Computed values

Experimentally, BiMnO3 (phase not stated) has a Curie-Weiss temperature of 126 K. Calculations on monoclinic perovskite BiMnO3 (C2/c) with r2SCAN+U fit to orders yield a spin-wave bandwidth (total-energy mapping method) of 196 meV, a Curie-Weiss temperature from energy mapping of 598 K, a mean-field T_C from exchange constants fitted to the energies of magnetic configurations of 648 K and a D_sw (energy-mapping method) of 119 meV Å².